Ga4Al2P3Sb3 in P3m1, Si substituting for Ga (site 2 of 4), 1 in 12 by MACE-MPA-0 (machine-learned potential) → substitution energy 0.48 eV
orthorhombic AgCu$_{2}$PS$_{4}$ in Pmn2$_{1}$, no. 31, manganese replacing phosphorus (Mn$_{\mathrm{P}}$), 1 in 4 by r2SCAN+rVV10 → substitution energy -0.45 eV
chalcopyrite zinc tin arsenide, Re substituting for Sn, 1/8 substitution by r2SCAN+D3(BJ) (remark: doubtful: it includes the strain energy of another functional's geometry) → substitution energy 2.42 eV
tetragonal PtIn$_{6}$ in P4/mmm, no. 123, palladium replacing platinum (Pd$_{\mathrm{Pt}}$), 1 in 4 by DFT-r2SCAN → substitution energy 0.25 eV
L12 Pd$_{3}$Sn, scandium replacing palladium (Sc$_{\mathrm{Pd}}$), 1 in 24 by DFT-PBEsol → substitution energy -1.07 eV
orthorhombic ordered Si$_{0.5}$Ge$_{0.25}$Sn$_{0.25}$ in I2$_{1}$2$_{1}$2$_{1}$, no. 24, gallium replacing silicon (Ga$_{\mathrm{Si}}$) (next to 2 Ge and 2 Si), 1 in 16 by DFT-r2SCAN → substitution energy -0.02 eV
monoclinic AgTeO$_{3}$ in P2$_{1}$/m, no. 11, mercury replacing silver (Hg$_{\mathrm{Ag}}$) (6-fold site), 1 in 8 by r2SCAN+SOC (remark: doubtful: it includes the strain energy of another functional's geometry) → substitution energy 0.95 eV
MgPd3O6 in Cmmm, Au substituting for Pd (6-fold site), 1 in 12 by DFT-r2SCAN → substitution energy 2.14 eV
hexagonal Hf$_{4}$AuC$_{2}$S in P-6m2, no. 187, boron replacing carbon (B$_{\mathrm{C}}$), 1 in 8 by DFT-HSE06 (remark: doubtful: it includes the strain energy of another functional's geometry) → substitution energy 0.72 eV
rhombohedral Ti$_{2}$CSb in R-3m, no. 166, nitrogen replacing carbon (N$_{\mathrm{C}}$), 1 in 7 by PET-OMAD-S (machine-learned potential) → substitution energy -1.72 eV
monoclinic In$_{5}$AlP$_{4}$As$_{2}$ in Pm, no. 6, tin replacing aluminum (Sn$_{\mathrm{Al}}$), 1 in 4 by PBEsol+D3(BJ) (remark: doubtful: it includes the strain energy of another functional's geometry) → substitution energy 1.50 eV
monoclinic Al$_{6}$PAs$_{5}$ in Cm, no. 8, gallium replacing aluminum (Ga$_{\mathrm{Al}}$) (site 3 of 4), 1 in 18 by DFT-PBEsol → substitution energy 0.30 eV
monoclinic In$_{2}$Ga$_{3}$P$_{2}$Sb$_{3}$ in Cm, no. 8, cadmium replacing indium (Cd$_{\mathrm{In}}$) (next to 2 P and 2 Sb), 1 in 6 by DFT-PBEsol (remark: doubtful) → substitution energy 0.23 eV
hexagonal Y$_{6}$NiIn$_{2}$ in P-62m, no. 189, tantalum replacing yttrium (Ta$_{\mathrm{Y}}$) (14-fold site), 1 in 18 by rev-vdW-DF2 (remark: doubtful: it includes the strain energy of another functional's geometry) → substitution energy 1.18 eV
rhombohedral Rb$_{2}$InBiBr$_{6}$ in R3, no. 146, barium replacing rubidium (Ba$_{\mathrm{Rb}}$) (site 1 of 2), 1 in 6 by DFT-HSE06 (remark: doubtful: it includes the strain energy of another functional's geometry) → substitution energy -0.47 eV
trigonal TiPtS$_{4}$ in P-3m1, no. 164, chlorine replacing sulfur (Cl$_{\mathrm{S}}$) (next to 3 Ti), 1 in 16 by PET-OMat-S (machine-learned potential) (remark: doubtful: it includes the strain energy of another functional's geometry) → substitution energy -0.84 eV
orthorhombic Cu$_{2}$ZnSnS$_{4}$ in Pmn2$_{1}$, no. 31, oxygen replacing sulfur (O$_{\mathrm{S}}$) (site 3 of 3), 1 in 16 by SOGGA (remark: doubtful: it includes the strain energy of another functional's geometry) → substitution energy -0.54 eV
tetragonal ZrPt$_{6}$Sn in P4/mmm, no. 123, tungsten replacing zirconium (W$_{\mathrm{Zr}}$), 1 in 4 by DFT-HSE06 → substitution energy 4.50 eV
hexagonal Mo$_{2}$Ga$_{2}$C in P6$_{3}$/mmc, no. 194, zinc replacing molybdenum (Zn$_{\mathrm{Mo}}$), 1 in 16 by DFT-PBEsol (remark: doubtful) → substitution energy 1.66 eV
triclinic TaNb$_{3}$As$_{2}$P$_{2}$ in P1, no. 1, titanium replacing niobium (Ti$_{\mathrm{Nb}}$) (next to 2 As and 4 P), 1 in 9 by vdW-DF-cx (remark: doubtful: it includes the strain energy of another functional's geometry) → substitution energy -0.08 eV
Ti8N3O in C2/m, Se substituting for N (site 1 of 2), 1 in 9 by vdW-DF3-opt2 (remark: doubtful: it includes the strain energy of another functional's geometry) → substitution energy 4.13 eV
SnSiGe2 in P-4m2, Al substituting for Si (site 1 of 2), 1 in 8 by DFT-r2SCAN → substitution energy 0.10 eV
PdAgF4 in C2/c, Cl substituting for F (2-fold site), 1 in 16 by DFT (LDA) (remark: doubtful: it includes the strain energy of another functional's geometry) → substitution energy 1.00 eV
Cu3Au-type TiIr$_{3}$, hafnium replacing titanium (Hf$_{\mathrm{Ti}}$), 1 in 8 by MACE-MPA-0 (machine-learned potential) → substitution energy -0.10 eV
triclinic TiMo$_{3}$Se$_{7}$Te in P1, no. 1, sulfur replacing selenium (S$_{\mathrm{Se}}$) (site 3 of 7), 1 in 14 by r2SCAN+rVV10+SOC (remark: doubtful: it includes the strain energy of another functional's geometry) → substitution energy -0.39 eV
cubic Ti$_{6}$Ir$_{7}$Al$_{16}$ in Fm-3m, no. 225, palladium replacing iridium (Pd$_{\mathrm{Ir}}$) (site 1 of 2), 1 in 7 by DFT-HSE06 → substitution energy 0.03 eV
triclinic Pb$_{3}$S$_{2}$Te in P-1, no. 2, antimony replacing tellurium (Sb$_{\mathrm{Te}}$), 1 in 4 by DFT-HSE06 (remark: doubtful: it includes the strain energy of another functional's geometry) → substitution energy 1.67 eV
IrCo6Ni5 in Cmmm, Cu substituting for Co (next to 4 Co, 2 Ir and 6 Ni), 1 in 18 by DFT-r2SCAN → substitution energy 0.30 eV
cubic Ni$_{3}$Bi$_{2}$Se$_{2}$ in I2$_{1}$3, no. 199, sulfur replacing selenium (S$_{\mathrm{Se}}$), 1 in 8 by r2SCAN+SOC (remark: doubtful: it includes the strain energy of another functional's geometry) → substitution energy -0.38 eV
γ-Nb$_{4}$N$_{3}$, hafnium replacing niobium (Hf$_{\mathrm{Nb}}$) (5-fold site), 1 in 20 by DFT-r2SCAN → substitution energy -1.18 eV
ThCr2Si2-type SrRh$_{2}$As$_{2}$, antimony replacing arsenic (Sb$_{\mathrm{As}}$), 1 in 10 by DFT-r2SCAN → substitution energy 0.52 eV
monoclinic Cr$_{7}$Se$_{8}$ in C2/m, no. 12, sulfur replacing selenium (S$_{\mathrm{Se}}$) (site 1 of 3), 1 in 16 by MS-PBEl (remark: doubtful: it includes the strain energy of another functional's geometry) → substitution energy 0.35 eV